Calculated properties

With r²SCAN, we obtain for cleavage fracture on (001) planes in palladium monosilicide (space group No. 62) (MnP-type structure, axes b < a < c, cut between atomic planes 0.89 Å apart, with Si outermost on both sides) a cleavage stress σ at an opening of 1.05 Å (unrelaxed) of 18.7 GPa, a cleavage stress σ at an opening of 1.4 Å (unrelaxed) of 13.5 GPa, a cleavage stress σ at an opening of 1.9 Å (unrelaxed) of 7.11 GPa, a cleavage stress σ at an opening of 2.6 Å (unrelaxed) of 2.36 GPa and a cleavage stress σ at an opening of 3.6 Å (unrelaxed) of 0.63 GPa.
Calculations on the aqueous SiF₃-Ge(GeH₃)₃ + HF₂⁻ reaction (Si–Ge cleavage, SiGe cluster model) (3 further explicit waters, etchant at 1 mol/L, associative path) with r²SCAN-D4/SMD//B3LYP-D4 (remark: this method missed its lab check; the vibrations don't confirm a saddle) yield a ΔG‡ for Si-Ge bond cleavage via TS3 measured from the separated reactants at 25 °C of -7.8 kJ mol⁻¹.
With r²SCAN-D4//ωB97X-D3(BJ), we obtain for gaseous MnCp(CO)(NCMe) (name: (acetonitrile)(carbonyl)(cyclopentadienyl)manganese) (remark: the singlet is spin-contaminated, so the true gap is probably about twice this; a ground state's spin is unsure) a singlet–triplet electronic energy gap (E_S − E_T) of 0.22 eV.
Calculations on an O atom (bonded to 3 In and 1 Ga; 3.67 Å from the defect) at two interstitial H from a split H2 (charge 0; as one H on metal and a hydroxyl; the metals nearest to either H are In at 1.9 Å, In at 2.0 Å, In at 2.5 Å, In at 2.6 Å and In at 2.7 Å) in amorphous In-Ga-Zn oxide (In:Ga:Zn = 10:1:1) with r²SCAN (remark: not checked against measurements; a learned potential made the glass; with the core hole its sign may differ) yield an initial-state ΔBE(O 1s) vs. the O mean in the defect-free film of 0.47 eV and a defect-induced initial-state shift in the O 1s binding energy of the same atom of -0.01 eV.
With ωB97M-V//ωB97X-D3(BJ), we obtain for the reactant complex of the gas-phase protolysis RhCl3 + H2O2 → Rh(OOH)Cl2 + HCl (singlet) (remark: not checked against measurements; a ground state's spin is unsure) a H_rel (298 K, separated reactants as zero) of -100.4 kJ mol⁻¹.
Calculations on the band of the wag of SiH2 bonded to two Si (2 modes per cell) at the reacting site before the step H* + H* → H2(g) (with both atoms from the first of two neighbouring top atoms that aren't dimerised (SiH-H and SiH-H); each site atom also has an outer H) on Si(001)-2x1 with a chemisorbed H layer (2.4 nm² cell) with r²SCAN+rVV10 (remark: not checked against measurements) yield an infrared intensity per cell for polarization perpendicular to the surface of 0.0 km/mol.
With r²SCAN + harmonic transition-state theory, we obtain for P migration by the interstitial mechanism in ZrN (space group Fm-3m) (at rest P takes a site of N and pushes that atom out, under 1 bar each of PH3 and H2, as if the solution stayed dilute and no compound formed) (remark: not checked against measurements; the small cell strains the saddle, raising its energy) a base-10 logarithm of the permeability in atoms per meter per second at 100 °C of -92.5, a base-10 logarithm of the permeability in atoms per meter per second at 400 °C of -40.8 and a base-10 logarithm of the permeability in atoms per meter per second at 800 °C of -16.7.
With PBEsol on HSE06 geometries, we obtain for a pair made of a scandium-on-silicon substitution and a vanadium-on-silicon substitution in 4H-silicon carbide (4H polytype, charge -1, spin 1/2, on the quasi-cubic site of Si and the quasi-cubic site of Si, about C1 symmetry, nucleus: V with 4 C at 1.88 to 2.00 Å, part of the defect and with the most spin) a Voronoi spin population of the atom of 0.890 electrons.
With r²SCAN+rVV10 with HSE06 band edges, we obtain for a strontium-on-aluminum substitution (Sr(Al)) in ordered In₀.₇₅Al₀.₂₅As (space group No. 215) (an ordered alloy, with the pure elements as reservoirs) (remark: not converged with the cell's size; not checked against measurements) a defect formation energy with E_F halfway between the VBM and CBM of 0.66 eV and a ground-state defect charge for E_F − E_V = E_g/2 of -1 e.
With ωB97X-D3(BJ), we obtain for the gas-phase protolysis Pt(CH3)(NH2)2Cp + NH3 → Pt(NH2)3Cp + CH4 a r(H–C) for the bond formed in the second product of 1.10 Å and a Mayer bond order of the new H-C bond in the second product of 1.00.
Calculations on the protolytic elimination of HCl from BCl₂NH₂ + NH₃ to form BCl(NH₂)₂ in the gas phase with transition-state theory with Eckart tunneling on CCSD(T)//ωB97X-D3(BJ) (remark: the same calculation in ωB97M-V missed its lab check on rates) yield a log10 of the bimolecular rate constant in cm³/(molecule·s) at 100 °C (high-pressure limit) of -19.5, a log10 of the bimolecular rate constant in cm³/(molecule·s) at 200 °C (high-pressure limit) of -18.1, a log10 of the bimolecular rate constant in cm³/(molecule·s) at 300 °C (high-pressure limit) of -17.2 and a log10 of the bimolecular rate constant in cm³/(molecule·s) at 400 °C (high-pressure limit) of -16.5.
With RPBE + harmonic transition-state theory on rescaled r²SCAN geometries and vibrations, we obtain for Brᵢ migration in nickel monosilicide (space group No. 62) (at rest Br takes a site of Si and pushes that atom out, in the fastest direction, along [010], under 1 bar of Br2, as if the solution stayed dilute and no compound formed) (remark: not checked against measurements; the small cell strains the interstitial, raising its energy; the small cell strains the saddle, raising its energy; one saddle of the network is mostly a move of host atoms, with an assumed prefactor; reaching this path from the most stable site may cost more) a base-10 logarithm of the permeability in atoms per meter per second at 100 °C of -79.7, a base-10 logarithm of the permeability in atoms per meter per second at 400 °C of -36.4 and a base-10 logarithm of the permeability in atoms per meter per second at 800 °C of -16.4.
With LAK ΔSCF on r²SCAN geometries, we obtain for an O atom (neighbours In at 2.22 Å (which has 5 O), In at 2.22 Å (5 O), In at 2.23 Å (5 O), In at 2.25 Å (6 O); 2.55 Å from the defect) at an O vacancy holding one H (charge +1; as H on metal; the missing O was bonded to 4 In; nearest metals In at 2.0 Å, In at 2.2 Å, In at 2.4 Å, In at 2.6 Å and In at 3.3 Å) in amorphous In-Ga oxide (In:Ga = 3:1) (remark: not checked against measurements; a learned potential made the glass; without the cell's charged background, about 0.2 eV higher per unit of positive charge) an O 1s core-level binding energy shift relative to the O average in the defect-free film of 0.41 eV.
With RPBE//r²SCAN+rVV10, we obtain for the etch step (*N)2SiF2 + H2O(g) → (*N)SiF2(OH) + *NH (H2O breaking the Si-N back bond; once the site has reacted with 1 HF) on β-Si₃N₄(101̄0) with 4.5 × 10¹⁴ NH₂/cm² and 4.5 × 10¹⁴ NH/cm² (1.32 nm² cell) (remark: not checked against measurements; other bonds change too) a net energy change from non-interacting reactants to product at the preferred site among those tested of -0.26 eV.
With DD-PBE0 on HSE06 geometries, we obtain for Ir on Zr's site in monoclinic ZrO2 (space group P21/c) (charge 0, spin 1/2, about C1 symmetry, nucleus: Zr with 7 O at 2.06 to 2.32 Å, 3.36 Å from the atom with the most spin) a Voronoi spin population of the atom of 0.001 electrons.
With RPBE//r²SCAN+rVV10, we obtain for the etch step (*O)3Si(NH2) + H2O(g) → (*O)3Si(OH) + NH3(g) (H2O replacing NH2) on α-cristobalite SiO₂(101) with 4.9 NH₂ per 100 Å² (1.63 nm² cell) (remark: r2SCAN+rVV10 missed its lab check on barriers; the surface is metastable, as it has a lower form) a reaction barrier measured from the adsorbed initial state of 1.47 eV, a transition-state energy relative to the separated reactants of 1.25 eV and an energy barrier for the back reaction from the adsorbed product complex of 1.59 eV.
With HSE06 on r²SCAN geometries, we obtain for a Zn atom (with a share of the trapped electrons; neighbours O at 2.01, 2.01 and 2.04 Å; nearest metal Zn at 2.60 Å; 1.99 Å from the defect) at an O vacancy (charge 0; the missing O was bonded to 1 In and 3 Zn; nearest metals Zn at 1.7 Å, Zn at 1.9 Å, Zn at 2.0 Å, In at 2.6 Å and Zn at 3.1 Å) in amorphous oxide of In and Zn in the atomic ratio 1:5 (remark: such values missed their lab check; a learned potential made the glass; it may ionize in a larger cell) a ⁶⁷Zn NQCC (C_Q) of 12.6 MHz and a η_Q of 0.35.
Calculations on the band of the rock of SH2 bonded to Zn (mixed with the wag of SH2 bonded to Zn; 2 modes per cell) at the reacting site after the step S-H* + SiMe3(NMe2) → S-SiMe3* + HNMe2 on zinc-blende ZnS(110), with one H2S for each top Zn, a third of them split into SH and H (1.2 nm² cell) with rev-vdW-DF2 (remark: not checked against measurements; the product may have lower forms) yield an infrared intensity per cell for polarization perpendicular to the surface of 0.3 km/mol.
Calculations on the surface reaction CH₂CH(CH₂)NC(CH₃)NC(CH₂)CH₂_ads → CH₃CNCH(CH₂)CH₂_ads + CH₂C(CH₂)N_ads on NiAl(100), Al termination with rev-vdW-DF2 (remark: not checked against measurements) yield a reaction energy with each species adsorbed separately of -0.78 eV.
Calculations on the reaction O-H* + Mn(EtCp)2 → O-Mn(EtCp)* + EtCpH (first ligand exchange) on hydroxylated alpha-Al₂O₃ (0001) surface with 15.3 bridging OH groups per square nanometre (1.37 nm² cell) with r²SCAN+rVV10 (remark: the gas's spin state is unsure) yield a zero-point vibrational contribution to ΔE_ads in the pre-reaction state of 0.00 eV and a change in zero-point energy from the separated reactants to the separated products of -0.01 eV.
With optB86b-vdW, we obtain for a bilayer of MoSiGeN4 (N-Si-N-Mo-N-Ge-N from the bottom) on MoSiGeN4 (N-Ge-N-Mo-N-Si-N from the bottom) in AbBcBbA AbBcBbA stacking (sites lettered from the bottom, anions in capitals) (remark: not checked against measurements) an E − E(AbBcBbA BcCaCcB) of 64.88 meV per unit cell and a vertical distance between the nearest atomic planes of adjacent layers of 3.493 Å.
With HISS, we obtain for Al on Zn's site next to a vacancy of Ga in InGaZnO4 (space group P2/m) (with its cations ordered, net spin 1 μB at charge -1 and 0 μB at charge -2) (remark: one charge is never the lowest (negative U); the same atoms are lower as another defect) a mass-weighted atomic displacement between the relaxed -1 and -2 charge states of 3.43 amu^½ Å and a ΔR_max between charge states -1 and -2 of 0.21 Å.
Calculations on an O atom (bonded to 3 Hf at 2.05 to 2.37 Å; 5.3 Å from the defect's centre; 2.5 Å into the amorphous HfO2 from the interface) at interstitial H (charge -1; 1.8 Å into the amorphous SiO2 from the interface) in a stack of bilayer of a-HfO₂ on top of a-SiO₂ with HSE06 (remark: one small model of the interface) yield a net charge on O from ground-state IAO population analysis of -0.79 e.
With r²SCAN-D4/SMD//B3LYP-D4, we obtain for water-induced W–O bond scission in aqueous WO₂(OH)-OWO₂OH (a molecular model of WO₃) (no further explicit waters, etchant at 1 mol/L, hydrolysis) (remark: this method missed its lab check; includes the metal's uptake of water; the metal may hold too few waters; forms with a further bridge, which can be much lower, were left out) a ΔG_RC relative to isolated reactants (T = 25 °C) of -4.3 kJ mol⁻¹, a ΔG(separated reactants → TS) at 25 °C for W–O rupture of 19.6 kJ mol⁻¹ and a G(product complex) − G(separated reactants) at 25 °C of 15.7 kJ mol⁻¹.